DFT results

r²SCAN+rVV10 run on a-Ge0.48S0.3Sb0.22 (remark: a learned potential made the glass) finished: mass density = 4.681 g/cc, E = 43.773 GPa, mean coordination number ⟨r⟩ = 3.217, average bond length d_avg = 2.509 angstrom, energy of formation ΔE_f = -0.025 eV/atom
r²SCAN+rVV10 run on amorphous Sb59S29Te12 (remark: a learned potential made the glass) finished: mass density = 5.23 g/cc